CHGNet 0.3.0 (machine-learned potential) gives Ge$_3$Si (P2$_1$/m) (+2% biaxial strain in the (001) plane) a lowest zone-center optical phonon frequency (negative if imaginary) of 36.10 cm-1.